Interstitial arsenic (As<sub>i</sub>) in Pb<sub>2</sub>ZrTiO<sub>6</sub> (PZT 50/50) (R3m, No. 160) was studied in r2SCAN meta-GGA (remark: the guest may have taken a host atom's site), where its nearest-neighbor As-Ti distance (charge state -3) equals 2.43 angstrom.